compound	space group	system	method	heat of formation [eV per atom]	measured
monoclinic TiAl31Bi16Sb16	No. 5	-	r2SCAN+rVV10	-0.09	-
orthorhombic Mn2Co3Ga	No. 65	-	DFT-r2SCAN	-0.17	-
Cu2NiMnO4	P2/m	-	r2SCAN+U	-1.26	-
CaMg11Al	C2/m	-	DFT-r2SCAN	-0.03	-
monoclinic Y2Pt5Ge3	No. 15	spin polarization neglected	DFT-r2SCAN	-0.95	-
trigonal AsTe	No. 164	-	r2SCAN+D4	0.04	-
Ba2As	P-3m1	-	DFT-r2SCAN	-1.09	-
monoclinic Ho4Pd10In21	No. 12	-	DFT-r2SCAN	-0.60	-
Ta5Ga2Si	I4/mcm	-	DFT-r2SCAN	-0.44	-
Cu2MgIn2S5	I-42d	-	r2SCAN+rVV10	-0.83	-
triclinic Ag16HfSi7S24	No. 1	-	r2SCANh	-0.54	-
tetragonal ScZr2In	No. 139	-	r2SCAN+rVV10	-0.31	-
CuCd2GaS4	Pmn21	-	DFT-r2SCAN	-0.74	-
tetragonal Y2Sc2O	No. 123	-	DFT-r2SCAN	-1.21	-
Ga(IO3)3	P63	-	DFT-r2SCAN	-0.62	-
tetragonal Ta4Nb5	No. 139	-	DFT-r2SCAN	0.00	-
Zr4InC3	P63/mmc	-	DFT-r2SCAN	-0.94	-
orthorhombic Mg2ZrO4	No. 74	-	DFT-r2SCAN	-3.22	-
tetragonal KCuSn3	No. 107	-	DFT-r2SCAN	-0.14	-
2Ha-tantalum diselenide	-	-	r2SCAN+rVV10	-0.94	-
monoclinic La3Ru2Ge4	No. 12	-	r2SCAN+rVV10	-0.79	-
tetragonal Ba3VO5	No. 140	-	r2SCAN+U+rVV10	-2.95	-
A15 trimolybdenum silicide	-	-	DFT-r2SCAN	-0.33	formation enthalpy -116.5 kJ/mol (cubic)
rhombohedral La16Bi15ScO48	No. 146	-	B3LYP	-2.50	-